{"compound": "PtInGa2", "space_group": "Cmcm, #63", "method": "DFT-r2SCAN", "imaginary part of the dielectric constant due to interband transitions at 0.5 eV": 36, "imaginary part of the dielectric constant due to interband transitions at 0.75 eV": 34, "imaginary part of the dielectric constant due to interband transitions at 1 eV": 46, "imaginary part of the dielectric constant due to interband transitions at 1.25 eV": 39, "imaginary part of the dielectric constant due to interband transitions at 1.5 eV": 40, "imaginary part of the dielectric constant due to interband transitions at 2 eV": 39}
{"compound": "SrP2O6", "space_group": "P-1", "method": "DFT-r2SCAN", "average Bader volume per Sr atom [Å3]": 18.3, "average Bader volume per P atom [Å3]": 2.9, "average Bader volume per O atom [Å3]": 17.0}
{"compound": "Pd5Ag2Bi", "space_group": "I4/mmm, #139", "method": "DFT-r2SCAN", "cell volume per atom [A^3/atom]": 16.6}
{"compound": "Ga2S3", "space_group": "Cm, #8", "method": "r2SCAN+rVV10", "density of states effective mass for electrons [mₑ]": 0.39, "N_c at room temperature [cm⁻³]": 6.2e+18, "energy separation to the next conduction band [eV]": 0.22, "hole effective mass m_h* [mₑ]": 1.2, "density-of-states mass m_d* for holes [mₑ]": 3.9, "valence-band effective DOS at room temperature [cm⁻³]": 2e+20}
{"compound": "LiSrVF6", "space_group": "P312, #149", "method": "r2SCAN+U", "energy separation to the next valence band of the same spin [eV]": 0.00}
{"compound": "AmPd2", "space_group": "Fd-3m, #227", "method": "DFT-r2SCAN", "magnetization [T]": 1.42, "P(E_F) [%]": 68}
{"compound": "Ba2SrMg", "space_group": "P4/mmm", "method": "DFT-r2SCAN", "reflectivity (450 nm) [%]": 45, "reflectivity (550 nm) [%]": 46, "reflectivity (633 nm) [%]": 57, "reflectivity (650 nm) [%]": 59}
{"compound": "RbNa2Sn2I7", "space_group": "Imm2, #44", "method": "r2SCAN+rVV10", "hull distance [meV atom⁻¹]": 36, "cohesive energy [eV atom⁻¹]": 2.70, "D_calc [g/cc]": 4.30, "DFT+SOC formation energy [eV atom⁻¹]": -0.997}